* orthorhombic barium disilicide(1 0 0) surface, Ba-terminated, with Si beneath, from the bulk band edges: r2SCAN ionization potential (IP) 2.90 eV
* BaGe2P2 (space group P42mc), (001) surface, ending in half a plane of Ba over Ba and 2 Ge, from the bulk band edges: HSE06 ionization potential (IP) 2.61 eV
* BaSrAuAs(3 3 1) surface (space group No. 216), terminated by a half layer of Au, with Sr beneath, from the bulk band edges: HSE06 ionization potential (IP) 3.32 eV
* BaCrF6(1 1 -1) surface (space group No. 12), terminated by 2 F, with BaCrF2 beneath, from the bulk band edges: r2SCAN+U ionization potential (IP) 8.12 eV